DFT (PBEsol) gives HfSi₃C₂Ge₂ [P3m1] a volume per atom of 15 Å3/atom.